DFT results

* ordered Mg0.5Cd0.25Zn0.25Te (R3m), (11-20)-oriented surface, film thickness 11.2 Å: r2SCAN electron affinity χ 3.34 eV
* Hf3Sn2Se5Te5 (P1), neutral hafnium vacancy (site 3 of 3), 30-atom simulation cell: HSE06+D3(BJ) (remark: doubtful: the cell, or its vacuum, may be too small for this result) density of states N(E) averaged over approximately EF ± 0.4 eV 0.256 states/eV per atom
* CoSb2-type iridium pernitride: HSE06 lattice constant a 4.801 Å, b-axis lattice constant 4.872 Å, lattice constant c 4.842 Å, cell angle beta (conventional cell) 108.0 degrees
* ordered Cs2Rb0.5K0.5Sb (P-6m2), neutral potassium-on-rubidium antisite defect, 32-atom simulation cell: r2SCAN average displacement of first-nearest-neighbor atoms away from the defect site -0.056 Å, maximum change in position of a host atom 0.056 Å
* Ta4V3C7 (R-3m): HSE12s density of states N(E) averaged over approximately EF ± 0.4 eV 0.341 states/eV per atom
* ScHfZr2 (P4/mmm), yttrium on the hafnium site, site fraction 1/8: mBEEF density of states N(E) averaged over approximately EF ± 0.4 eV 1.375 states/eV per atom
* Ba3SiO (Imma), germanium on the silicon site, site fraction 1/6: r2SCAN lattice constant a 7.564 Å, b-axis lattice constant 10.78 Å, lattice constant c 7.576 Å, mean distance between the dopant and its 5 nearest neighbours 3.418 Å, relative variation of the volume per atom 0.073 %
* HfCoAl2 (Cmcm), (0 0 1)-oriented surface, film thickness 9.9 Å: mBEEF density of states N(E) averaged over approximately EF ± 0.2 eV 0.455 states/eV per atom
* La3GaO (C2/m), (010) surface, 8.7 Å film: r2SCAN vacuum work function 2.61 eV
* YCuIn (P31m), gold on the copper site (next to 3 In and 6 Y), site fraction 1/9: AM05 density of states N(E) averaged over approximately EF ± 0.4 eV 0.481 states/eV per atom
* Ti3WIr2, film, in (110) orientation,, parent-cubic {110} orientation, with a thickness of about 9 Å: HSE03 computed energy band gap 0.00 eV
* FeMn2CoNi8 (P-31m): HSE12s (remark: doubtful: the cell isn't fully relaxed) computed energy band gap 0.00 eV
* ScW2Fe9 (R-3m), neutral iron vacancy (12-fold site), 36-atom simulation cell: PBEsol density of states N(E) averaged over approximately EF ± 0.4 eV 1.267 states/eV per atom, spin polarization near the Fermi level -1.02 %, total magnetic moment per cell 26.25 Bohr magnetons, maximum local spin moment 1.687 Bohr magnetons
* CsSrTeF (P4/nmm): PBEsol volume per atom 30.3 Å3/atom
* V2Al3 (P4132), (0 0 1)-oriented surface, film thickness 8.3 Å: HSE06 (remark: doubtful: it includes the strain energy of another functional's geometry) surface energy 1.80 J/m²
* Sn2Si3Ge (P21): PBEsol enthalpy of formation 0.17 eV per atom
* ordered Ge0.5Si3.5C (R3m), neutral carbon vacancy (next to 3 Ge and 1 Si), 30-atom supercell, referenced to the pure elements: PBEsol formation energy -0.55 eV
* Y6Zn3Si2Ge (C2/m): vdW-DF3-opt1 volume per atom 21.3 Å3/atom
* Ca2IrPt3Al4 (P-4m2), neutral Al vacancy (site 1 of 3), 30-atom cell: r2SCAN average displacement of first-nearest-neighbor atoms away from the defect site -0.004 Å, maximum change in position of a host atom 0.056 Å
* VRh2 (Pnma), (1 0 0)-oriented surface, film thickness 10.3 Å: PBEsol density of states N(E) averaged over approximately EF ± 0.2 eV 1.061 states/eV per atom
* rutile MoO2 (P42/mnm), (101) surface, 10.4 Å film: vdW-DF2 density of states N(E) averaged over approximately EF ± 0.2 eV 0.854 states/eV per atom, spin polarization near the Fermi level 10.13 %, maximum local spin moment 1.521 Bohr magnetons
* Cu2HgSnSeTe3 (Cm), sulfur on the selenium site, site fraction 1/4: GAM (remark: doubtful: it includes the strain energy of another functional's geometry) energy of substitution 0.06 eV
* LaPd5Al2 (I4/mmm): r2SCAN density of states N(E) averaged over approximately EF ± 0.2 eV 0.290 states/eV per atom
* Ba4Cu3AuAs4 (Imm2): MACE-MPA-0 (machine-learned potential) isotropic shear modulus μ (Hill approximation) 32.02 GPa, Hill-averaged Young's modulus 78.71 GPa, frequency of the highest optical mode at Γ in the computed cell 171.2 cm⁻¹, alloy formation enthalpy from the P63/mmc parent compounds BaCuAs and BaAuAs 4.411 meV/atom, ν (Hill average) 0.229, longitudinal wave velocity of the polycrystalline aggregate 3.744 km s⁻¹